Task: estimate the r2SCAN+D3(BJ) result for monoclinic In3Ga5Se4S4 in No. 6.
Answer: harmonic mean of the directional hole effective masses 0.372 m₀